ZnGa2GeN4 (space group Pmn21), element: Ge / r2SCAN+rVV10, harmonic / lowest optical phonon at Γ (negative if imaginary) by r2SCAN 133 cm⁻¹ / highest phonon at Γ without the LO shift by r2SCAN 758 cm⁻¹ / lowest phonon among the waves that double the cell (negative if imaginary) by r2SCAN 99 cm⁻¹ / most imaginary phonon (negative, or 0 if there is none) by r2SCAN 0 cm⁻¹ / top of the phonon spectrum by r2SCAN 798 cm⁻¹ / mean phonon frequency by r2SCAN 422 cm⁻¹
Br5Cl3TaTl (space group P1, No. 1) / r2SCAN+rVV10 / formation energy -1.04 eV/atom
BiIO2Pb (space group I4mm, No. 107) / HSE06 / net magnetic moment 0.00 μB/atom
PdPt4Cd4 (space group I4/mmm) / r2SCAN / volume 16.8 Å³/atom
alpha-Ta2C (space group P-3m1) / r2SCAN+rVV10, from the optical spectrum / plasma energy of the free electrons 3.87 eV
AuPb2 (space group Fm-3m) / r2SCAN / net magnetic moment 0.00 μB/atom
O8Sr3Ta2 (space group Pm, No. 6) / r2SCAN / formation energy -3.21 eV/atom
AlNaS4Si (space group I-4, No. 82) / r2SCAN / static dielectric constant 6.6
C3OTi4 (space group Pm-3m, No. 221) / r2SCAN / net magnetic moment 0.00 μB/atom
Bi2CN2O2 (space group Cmce, No. 64) / r2SCAN+rVV10 / density 8.49 g/cm³ / energy above competing phases 127 meV/atom / cohesive energy 4.59 eV/atom
As2CuLi (space group P2_1/c, No. 14) / r2SCAN / formation energy -0.20 eV/atom
N3O5F (space group P1) / HSE06 / computed least direct gap 4.09 eV